Calculated properties

With RPBE ΔSCF on r²SCAN+rVV10 geometries, we obtain for a surface Co atom (bonded to H and 9 Co, and to Si of the adsorbate; 0.1 Å above the adsorbate-free surface's top heavy atom) beside the adsorbed product of the step SiH2Cl* → SiH2* + Cl* (earlier: SiH2Cl2 dissociates at its bond to Cl) on uncovered (0001) face of cobalt (adsorbed at a surface density of 1.19 × 10¹⁴ per cm²) (remark: its lab check passed, but had no case like this; the product may have lower forms; about the mean of a spin-split line) a Co 2p3/2 BE shift from the substrate signal of 0.00 eV.